r2SCAN+rVV10 run on InGaSe2 (Pmma), Hg substituting for In, 1 in 8 (remark: doubtful: the moment doesn't fit the electron count, so bands are partly filled on this k-mesh) finished: total magnetization of the cell = 0.556 μB, maximum local spin moment = 0.040 μB
r2SCAN run on Sn2Pd3Mg2 (R3m), neutral Mg-on-Pd antisite (site 1 of 3), 28-atom supercell (remark: doubtful: the result may have an error that comes from the set-up or the analysis) finished: average outward breathing displacement of the defect's nearest neighbours = 0.049 angstrom
r2SCAN run on AlZn2PdY4(10-10) (R-3m), film 5.7 angstroms in thickness finished: N(E) within ~0.2 eV of EF = 0.691 states/eV per atom
HSE06 run on CuRb5Sb2 (R-3m), K replacing Rb (next to 8 Rb and 6 Sb), 1/20 substitution finished: calculated largest spacing between adjacent energy levels near the Fermi level = 1.194 eV, calculated occupied-unoccupied gap = 1.194 eV